DFT results

With r²SCAN+rVV10, we obtain for the (112) surface plane of tetragonal CdSnSb2 in I-42d a surface energy per unit area of 0.61 J m⁻².
Calculations on the (021) surface of InCl3 in Cmcm with r²SCAN (remark: perhaps lowered by a distortion) yield a surface energy per unit area of 0.20 J m⁻².
Calculations on the (123) surface plane of orthorhombic Ca3Pd2Al9 in Immm with r²SCAN+rVV10 yield a surface energy per unit area of 1.25 J m⁻².
Calculations on the (101) surface of Ag2HgSnTe3S in P1 with r²SCAN+rVV10 (remark: perhaps lowered by a distortion) yield a surface energy per unit area of 0.35 J m⁻².